Simulation summary

1. KRb5Br6 (Cm): HSE06 hybrid DFT formation energy -1.91 eV/atom
2. La3PdPtGe2 (C2/c): PET-MAD-S 1.6 (machine-learned potential) formation energy -1.04 eV/atom
3. Hf2Si (P-62m): rev-vdW-DF2 formation energy -0.73 eV/atom; vs experiment: Hf2Si (I4/mcm): formation enthalpy -190 kJ/mol, or -0.65 eV/atom (298 K)
4. Ru4Al4NiCu (P4/m): DFT-LDA (remark: doubtful: it includes the strain energy of another functional's geometry) formation energy -0.42 eV/atom
5. Au3Ag4In2 (C2/m): DFT (PBEsol) formation energy -0.12 eV/atom
6. ZrAg3NaSe3S (R3m): r2SCAN meta-GGA formation energy -0.85 eV/atom
7. ordered TlBr0.8I0.2 (I4/mmm): BEEF-vdW (remark: doubtful: it includes the strain energy of another functional's geometry) formation energy -1.02 eV/atom
8. Bi5SbS2Te7 (Cm), 2D sheet, 1-layer-thick film: r2SCAN+rVV10 (remark: doubtful: it includes the strain energy of another functional's geometry) formation energy -0.21 eV/atom